DFT results

With DFT (PBEsol), we obtain for Zr₆Ge₂N (P-31m) a bulk modulus of 103 GPa. Calculations on ethanedinitrile (Pbca) with HSE06+D3 yield a volume of 17 Å³/atom. Calculations on copper cadmium germanium sulfide (P1) with r2SCAN meta-GGA yield a formation energy of -0.5 eV/atom. Calculations on ordered In₀.₅Al₀.₅Te (Cm) with HSE06 hybrid DFT yield a volume of 33 Å³/atom. Calculations on IrCu₁₁ (P-62m) (+3% biaxial strain in the (11-20) plane) with PET-OMat-S (machine-learned potential) yield an energy relative to the unstrained cell of 14.28 meV/atom and a mean in-plane stress, positive in tension of 6.026 GPa. Calculations on Ca10N4SeS3 (P1) with TM yield a calculated band gap of 1.3 eV. With DFT (PBEsol), we obtain for MgAg₂SnSe₄ (I-42m) (+1.5% biaxial strain in the (110) plane, other dimensions held) an energy relative to the unstrained cell of 3.899 meV/atom and a mean in-plane stress, positive in tension of 1.624 GPa. Calculations on Cu5Al2 (I4/mmm) (at 2.5 GPa) with LAK yield a reflectance at 589 nm of 69.78 %, a refractive index at 589 nm of 1.137, an extinction coefficient at 589 nm of 3.238, a refractive index at 193 nm of 1.270 and an extinction coefficient at 193 nm of 1.952. With N12-SX, we obtain for Nb₂MoO₈ (Cmm2) a calculated smallest direct gap of 3.238 eV. With PBEsol+DMFT, we obtain for MnCo₃ (P6₃/mmc) (+2% biaxial strain in the (0001) plane, other dimensions held) a largest lasting moment of a d shell in the paramagnet of 1.465 μB, a largest instantaneous moment of a d shell of 2.500 μB and a mass enhancement of the quasiparticles of 2.134. Calculations on AlIn₅P₄Sb₂ (Cm) with r2SCAN meta-GGA yield a hole mass (harmonic mean over directions) of 0.141 m_e. Calculations on TiCo₅Al₄ (P4/mmm) (+1% uniaxial strain along [110]) with DFT (PBEsol) yield a density of states within about 0.2 eV of the Fermi level of 0.541 states/eV per atom, a spin polarisation near the Fermi level of 9.77 %, a largest spin moment on one atom of 0.245 μB, an energy relative to the unstrained cell of 0.901 meV/atom and a uniaxial stress, positive in tension of 2.958 GPa.